{"compound": "aqueous-phase Si-H oxidation of SiH3-H by H2O2 with HCl", "system": "3 additional explicit water molecules, 1 M preassociated etchant, single-step oxidation", "method": "ωB97M-V/C-PCM//B3LYP-D4", "remark": "this method missed its lab check; the change with temperature is unreliable; another saddle is lower in this method", "log10 of the pseudo-first-order Eyring rate constant per bond in s⁻¹ at 80 °C and 1 mol/L preassociated etchant": -10.7}
{"compound": "the aqueous cleavage of the In-N bond of InCl2(H2O)-NHIn(OH)2(H2O) (a cluster model of InN) by HCl", "system": "3 further explicit waters, etchant at 1 mol/L, its parts already together, a path on which the metal first binds the new group", "method": "PBE0-D3(BJ)/SMD//B3LYP-D4", "remark": "this method missed its lab check; the change with temperature is unreliable; the metal has fewer neighbors than in many solids, so may react far more easily than its film; the metal may hold too few waters; ωB97M-V's barriers on metals are below measured ones; forms with a further bridge, which can be much lower, were left out", "log10 of the pseudo-first-order Eyring rate constant per bond in s⁻¹ at 80 °C and 1 mol/L preassociated etchant": 3.8}
{"compound": "aqueous oxidation of the Si-H bond of SiH(CH3)2-H (a cluster model of hydrogen-rich SiC or SiCO) by HO2⁻", "system": "microsolvated by 3 additional waters, 1 mol/L etchant, concerted oxidation", "method": "LC-ωPBE-D3(BJ)/SMD//B3LYP-D4", "remark": "this method missed its lab check; the change with temperature is unreliable", "decadic logarithm of the Eyring–Polanyi rate per bond in s⁻¹ at 80 °C with etchant at 1 mol dm⁻³": -5.1}
{"compound": "the aqueous cleavage of the Ge-Si bond of GeH2(SiH3)-SiH3 (a cluster model of SiGe) by HF2⁻", "system": "6 further explicit waters, etchant at 1 mol/L, direct path with no adduct", "method": "ωB97M-V/C-PCM//B3LYP-D4", "remark": "this method missed its lab check; the change with temperature is unreliable; ωB97M-V's barriers for Ge and SiGe are far above those from measured etch rates", "decadic logarithm of the Eyring–Polanyi rate per bond in s⁻¹ at 80 °C with etchant at 1 mol dm⁻³": -13.3}
{"compound": "HF-induced Si–H bond breaking in the silicon model cluster SiH(SiH3)2–H in water", "system": "no further explicit solvent waters, etchant at 1 M, direct pathway, no adduct", "method": "ωB97M-V/C-PCM//B3LYP-D4", "remark": "this method missed its lab check; the change with temperature is unreliable", "decadic logarithm of the Eyring–Polanyi rate per bond in s⁻¹ at 80 °C with etchant at 1 mol dm⁻³": -13.5}
{"compound": "HF-induced Si–H bond breaking in the silicon model cluster SiH(SiH3)F–H in water", "system": "3 added explicit waters, c(etchant) = 1 mol/L, along the associative path", "method": "LC-ωPBE-D3(BJ)/SMD//B3LYP-D4", "remark": "this method missed its lab check; the change with temperature is unreliable", "decadic logarithm of the Eyring–Polanyi rate per bond in s⁻¹ at 80 °C with etchant at 1 mol dm⁻³": 2.5}
{"compound": "breaking of the Zr-O bond in a cluster model of ZrO2, Zr(OH)F2-OZr(OH)3, by HF with H3O⁺ participation in the aqueous phase", "system": "with 3 extra waters treated explicitly, 1 mol L⁻¹ preassembled etchant, metal first coordinates the incoming group", "method": "PBE0-D3(BJ)/SMD//B3LYP-D4", "remark": "this method missed its lab check; the change with temperature is unreliable; the metal has fewer neighbors than in many solids, so may react far more easily than its film; the metal may hold too few waters; ωB97M-V's barriers on metals are below measured ones; forms with a further bridge, which can be much lower, were left out", "log10 of the pseudo-first-order Eyring rate constant per bond in s⁻¹ at 80 °C and 1 mol/L preassociated etchant": 4.2}
{"compound": "the aqueous cleavage of the Si-O bond of Si(OSiH3)2(SiH3)-OSiH3 (a cluster model of silicon's native oxide) by H3PO4", "system": "3 further explicit waters, etchant at 1 mol/L, associative path", "method": "LC-ωPBE-D3(BJ)/SMD//B3LYP-D4", "remark": "this method missed its lab check; the change with temperature is unreliable", "decadic logarithm of the Eyring–Polanyi rate per bond in s⁻¹ at 80 °C with etchant at 1 mol dm⁻³": 0.0, "decadic logarithm of the Eyring–Polanyi rate per bond in s⁻¹ at 160 °C with etchant at 1 mol dm⁻³": 0.1}
{"compound": "Si–O bond cleavage by H2O in the PSG cluster model SiF3-OPO(OH)2 in aqueous solution", "system": "pure water, 3 explicit water molecules added, via the associative pathway", "method": "LC-ωPBE-D3(BJ)/SMD//B3LYP-D4", "remark": "this method missed its lab check; the change with temperature is unreliable", "log10 of the Eyring rate constant per bond (s⁻¹) in pure water at 80 °C": 8.4, "log10 of the Eyring rate constant per bond (s⁻¹) in pure water at 160 °C": 9.3}
{"compound": "cleavage of the Ge-H bond of GeH(SiH3)2-H (a cluster model of SiGe) by F⁻ with NH4⁺ in aqueous solution", "system": "direct reaction with 1 M pre-associated etchant without forming an adduct, 3 extra explicit solvent waters", "method": "LC-ωPBE-D3(BJ)/SMD//B3LYP-D4", "remark": "this method missed its lab check; the change with temperature is unreliable; ωB97M-V's barriers for Ge and SiGe are far above those from measured etch rates", "log10 of the pseudo-first-order Eyring rate constant per bond in s⁻¹ at 80 °C and 1 mol/L preassociated etchant": -11.3}
{"compound": "the aqueous oxidation of the Si-Si bond of Si(OH)F-Si on an edge of a ten-atom cage cut from silicon and capped with H, as on a (100) face (a cluster model of silicon) by H2O2 with HF", "system": "3 further explicit waters, etchant at 1 mol/L, its parts already together, multistep oxidation", "method": "ωB97M-V/C-PCM//B3LYP-D4", "remark": "this method missed its lab check; the change with temperature is unreliable", "log10 of the pseudo-first-order Eyring rate constant per bond in s⁻¹ at 80 °C and 1 mol/L preassociated etchant": 0.5}
{"compound": "the aqueous cleavage of the Si-Ge bond of SiH2-Ge on an edge of a ten-atom cage cut from silicon and capped with H, as on a (100) face, with Si elsewhere (a cluster model of SiGe) by water", "system": "3 further explicit waters, in pure water, direct path with no adduct", "method": "PBE0-D3(BJ)/SMD//B3LYP-D4", "remark": "this method missed its lab check; the change with temperature is unreliable; ωB97M-V's barriers for Ge and SiGe are far above those from measured etch rates", "log10 of the Eyring rate constant per bond (s⁻¹) in pure water at 80 °C": -2.4, "log10 of the Eyring rate constant per bond (s⁻¹) in pure water at 160 °C": -1.1}
{"compound": "OH⁻-mediated Ga–N bond scission in the GaN model cluster GaF2(H2O)-NHGa(OH)2(H2O) in water", "system": "1 M etchant, +3 explicit H2O, hydrolytic cleavage", "method": "LC-ωPBE-D3(BJ)/SMD//B3LYP-D4", "remark": "this method missed its lab check; the change with temperature is unreliable; the metal has fewer neighbors than in many solids, so may react far more easily than its film; the metal may hold too few waters; ωB97M-V's barriers on metals are below measured ones; forms with a further bridge, which can be much lower, were left out", "decadic logarithm of the Eyring–Polanyi rate per bond in s⁻¹ at 80 °C with etchant at 1 mol dm⁻³": 5.0}
{"compound": "H3O⁺-mediated Ge–O bond hydrolysis in GeH(SiH3)2–OH (SiGe cluster model) in aqueous solution", "system": "3 added explicit waters, c(etchant) = 1 mol/L, along the associative path", "method": "LC-ωPBE-D3(BJ)/SMD//B3LYP-D4", "remark": "this method missed its lab check; the change with temperature is unreliable", "decadic logarithm of the Eyring–Polanyi rate per bond in s⁻¹ at 80 °C with etchant at 1 mol dm⁻³": 7.5, "decadic logarithm of the Eyring–Polanyi rate per bond in s⁻¹ at 160 °C with etchant at 1 mol dm⁻³": 7.0}
{"compound": "the aqueous cleavage of the Si-Br bond of Si(SiH3)3-Br (a cluster model of silicon after a halogen's etch) by water", "system": "4 further explicit waters, in pure water, associative path", "method": "ωB97M-V/C-PCM//B3LYP-D4", "remark": "this method missed its lab check; the change with temperature is unreliable; rough, as its top isn't a saddle", "log10 of the Eyring rate constant per bond (s⁻¹) in pure water at 80 °C": 5.2, "log10 of the Eyring rate constant per bond (s⁻¹) in pure water at 160 °C": 5.2}
{"compound": "Si–Si scission by aqueous HF/H3O⁺ in Si(SiH3)2F-SiH3 (Si cluster model)", "system": "associative reaction path, 1 M etchant as a preformed complex, 3 added explicit waters", "method": "PBE0-D3(BJ)/SMD//B3LYP-D4", "remark": "this method missed its lab check; the change with temperature is unreliable", "log10 of the pseudo-first-order Eyring rate constant per bond in s⁻¹ at 80 °C and 1 mol/L preassociated etchant": -9.0}
{"compound": "joint attack of HF and H3O⁺ in water cleaving the Si-O bond in Si(OH)3-OSi(CH3)3, a cluster representing a silylated oxide or low-k film", "system": "associative reaction path, 1 M etchant as a preformed complex, 3 added explicit waters", "method": "PBE0-D3(BJ)/SMD//B3LYP-D4", "remark": "this method missed its lab check; the change with temperature is unreliable", "log10 of the pseudo-first-order Eyring rate constant per bond in s⁻¹ at 80 °C and 1 mol/L preassociated etchant": 1.2}
{"compound": "oxidative attack of aqueous HO2⁻ on the Ge–Si bond of the Ge(OH)F2–SiH3 cluster model of SiGe", "system": "extra explicit H2O: 3, etchant: 1 mol/L, reaction type: multistep oxidation", "method": "ωB97M-V/C-PCM//B3LYP-D4", "remark": "this method missed its lab check; the change with temperature is unreliable; ωB97M-V's barriers for Ge and SiGe are far above those from measured etch rates", "decadic logarithm of the Eyring–Polanyi rate per bond in s⁻¹ at 80 °C with etchant at 1 mol dm⁻³": 0.4}
{"compound": "the aqueous cleavage of the Si-H bond of SiH-H on an edge of a ten-atom cage cut from silicon and capped with H, as on a (100) face (a cluster model of silicon) by acid hydrolysis with H3O⁺", "system": "3 further explicit waters, etchant at 1 mol/L, direct path with no adduct", "method": "PBE0-D3(BJ)/SMD//B3LYP-D4", "remark": "this method missed its lab check; the change with temperature is unreliable; probably too high, as the hydronium must stay beside the bond", "decadic logarithm of the Eyring–Polanyi rate per bond in s⁻¹ at 80 °C with etchant at 1 mol dm⁻³": -7.8, "decadic logarithm of the Eyring–Polanyi rate per bond in s⁻¹ at 160 °C with etchant at 1 mol dm⁻³": -5.7}
{"compound": "aqueous-phase reaction SiF3-Si(GeH3)3 + OH⁻ (Si–Si cleavage, SiGe cluster model)", "system": "3 added explicit waters, c(etchant) = 1 mol/L, along the associative path", "method": "PBE0-D3(BJ)/SMD//B3LYP-D4", "remark": "this method missed its lab check; the change with temperature is unreliable", "decadic logarithm of the Eyring–Polanyi rate per bond in s⁻¹ at 80 °C with etchant at 1 mol dm⁻³": 4.3}
{"compound": "aqueous cleavage of the Si-O bond of Si-OH at a corner of the cube Si8O12, whose other corners bear H (a cluster model of SiO2) by water", "system": "pure water, 3 explicit water molecules added, via the associative pathway", "method": "r²SCAN-D4/SMD//B3LYP-D4", "remark": "this method missed its lab check; the change with temperature is unreliable", "log10 of the Eyring rate constant per bond (s⁻¹) in pure water at 80 °C": -1.0, "log10 of the Eyring rate constant per bond (s⁻¹) in pure water at 160 °C": -0.2}
{"compound": "Al-N bond breaking by HCl(aq) in AlN modeled as an AlCl2(H2O)-NH2 cluster", "system": "with 3 extra waters treated explicitly, 1 mol L⁻¹ preassembled etchant, metal first coordinates the incoming group", "method": "r²SCAN-D4/SMD//B3LYP-D4", "remark": "this method missed its lab check; the change with temperature is unreliable; the metal has fewer neighbors than in many solids, so may react far more easily than its film; the metal may hold too few waters; ωB97M-V's barriers on metals are below measured ones", "log10 of the pseudo-first-order Eyring rate constant per bond in s⁻¹ at 80 °C and 1 mol/L preassociated etchant": -0.3}
{"compound": "reaction of the F⁻ anion with SiH2(GeH3)–GeH3 (model compound for SiGe) that cleaves the Si–Ge linkage in water", "system": "associative path, 1 extra explicit water, 1 M etchant", "method": "LC-ωPBE-D3(BJ)/SMD//B3LYP-D4", "remark": "this method missed its lab check; the change with temperature is unreliable; with so few waters the barrier may be far off; ωB97M-V's barriers for Ge and SiGe are far above those from measured etch rates", "decadic logarithm of the Eyring–Polanyi rate per bond in s⁻¹ at 80 °C with etchant at 1 mol dm⁻³": 3.0}
{"compound": "Si-Ge bond breaking by HF(aq) in SiGe modeled as a SiH2(GeH3)-GeH3 cluster", "system": "6 added explicit waters, c(etchant) = 1 mol/L, along the associative path", "method": "LC-ωPBE-D3(BJ)/SMD//B3LYP-D4", "remark": "this method missed its lab check; the change with temperature is unreliable; rough, as its top isn't a saddle; ωB97M-V's barriers for Ge and SiGe are far above those from measured etch rates", "decadic logarithm of the Eyring–Polanyi rate per bond in s⁻¹ at 80 °C with etchant at 1 mol dm⁻³": -4.9}
{"compound": "aqueous oxidation of the Si-Si bond of Si(OH)-Si at a corner of a ten-atom cage cut from silicon and capped with H, as on a (111) face (a cluster model of silicon) by peracetic acid with HF", "system": "microsolvated by 3 additional waters, 1 M etchant with its components preassociated, oxidation via a stepwise route", "method": "ωB97M-V/C-PCM//B3LYP-D4", "remark": "this method missed its lab check; the change with temperature is unreliable", "log10 of the pseudo-first-order Eyring rate constant per bond in s⁻¹ at 80 °C and 1 mol/L preassociated etchant": -2.6}
{"compound": "the aqueous cleavage of the Si-Si bond of Si(SiH3)2F-SiH3 (a cluster model of silicon) by acid hydrolysis with H3O⁺", "system": "3 further explicit waters, etchant at 1 mol/L, associative path", "method": "PBE0-D3(BJ)/SMD//B3LYP-D4", "remark": "this method missed its lab check; the change with temperature is unreliable; probably too high, as the hydronium must stay beside the bond", "decadic logarithm of the Eyring–Polanyi rate per bond in s⁻¹ at 80 °C with etchant at 1 mol dm⁻³": -13.1, "decadic logarithm of the Eyring–Polanyi rate per bond in s⁻¹ at 160 °C with etchant at 1 mol dm⁻³": -10.3}
{"compound": "Si–O scission in SiF3–OAl(OH)3⁻ by HF2⁻ in aqueous solution (cluster model for Al-bearing silicate)", "system": "3 added explicit waters, c(etchant) = 1 mol/L, along the associative path", "method": "LC-ωPBE-D3(BJ)/SMD//B3LYP-D4", "remark": "this method missed its lab check; the change with temperature is unreliable; continuum solvation is poor at so high a charge; another path, with a much lower barrier, may be taken instead; the metal has fewer neighbors than in many solids, so may react far more easily than its film; the metal may hold too few waters; forms with a further bridge, which can be much lower, were left out", "decadic logarithm of the Eyring–Polanyi rate per bond in s⁻¹ at 80 °C with etchant at 1 mol dm⁻³": 4.9}
{"compound": "Cd-Te bond oxidation in an aqueous medium with Br2 as the oxidizing agent (CdTe represented by a Cd(OH)(H2O)2-TeH cluster)", "system": "extra explicit H2O: 3, etchant: 1 mol/L, reaction type: multistep oxidation", "method": "LC-ωPBE-D3(BJ)/SMD//B3LYP-D4", "remark": "this method missed its lab check; the change with temperature is unreliable; rough, as its top isn't a saddle; the metal has fewer neighbors than in many solids, so may react far more easily than its film; the metal may hold too few waters; ωB97M-V's barriers on metals are below measured ones", "decadic logarithm of the Eyring–Polanyi rate per bond in s⁻¹ at 80 °C with etchant at 1 mol dm⁻³": 9.6}
{"compound": "the aqueous cleavage of the Si-Si bond of SiF3-Si(SiH3)(GeH3)2 (a cluster model of SiGe) by F⁻", "system": "3 further explicit waters, etchant at 1 mol/L, associative path", "method": "LC-ωPBE-D3(BJ)/SMD//B3LYP-D4", "remark": "this method missed its lab check; the change with temperature is unreliable", "decadic logarithm of the Eyring–Polanyi rate per bond in s⁻¹ at 80 °C with etchant at 1 mol dm⁻³": 2.4}
{"compound": "N(CH3)4⁺-assisted Ge–Si cleavage by aqueous OH⁻ in the Ge(SiH3)2(OH)-SiH3 model of SiGe", "system": "associative reaction path, 1 M etchant as a preformed complex, 3 added explicit waters", "method": "LC-ωPBE-D3(BJ)/SMD//B3LYP-D4", "remark": "this method missed its lab check; the change with temperature is unreliable; ωB97M-V's barriers for Ge and SiGe are far above those from measured etch rates", "log10 of the pseudo-first-order Eyring rate constant per bond in s⁻¹ at 80 °C and 1 mol/L preassociated etchant": -2.7}
{"compound": "cleavage of the Ga–O bond in the Ga(OH)2(H2O)–OZn(OH)(H2O)2 cluster (a model of In, Ga, Zn or Sn oxide, e.g. IGZO or ITO) by aqueous HCl", "system": "with 3 extra waters treated explicitly, 1 mol L⁻¹ preassembled etchant, metal first coordinates the incoming group", "method": "LC-ωPBE-D3(BJ)/SMD//B3LYP-D4", "remark": "this method missed its lab check; the change with temperature is unreliable; the metal has fewer neighbors than in many solids, so may react far more easily than its film; the metal may hold too few waters; ωB97M-V's barriers on metals are below measured ones; forms with a further bridge, which can be much lower, were left out", "log10 of the pseudo-first-order Eyring rate constant per bond in s⁻¹ at 80 °C and 1 mol/L preassociated etchant": 5.7}
{"compound": "Si-O bond breaking by H3PO4(aq) in SiO2 modeled as a Si(OH)2F-OSi(OH)3 cluster", "system": "no explicit water beyond the model, etchant concentration 1 mol·L⁻¹, associative mechanism", "method": "r²SCAN-D4/SMD//B3LYP-D4", "remark": "this method missed its lab check; the change with temperature is unreliable", "decadic logarithm of the Eyring–Polanyi rate per bond in s⁻¹ at 80 °C with etchant at 1 mol dm⁻³": 3.4, "decadic logarithm of the Eyring–Polanyi rate per bond in s⁻¹ at 160 °C with etchant at 1 mol dm⁻³": 3.3}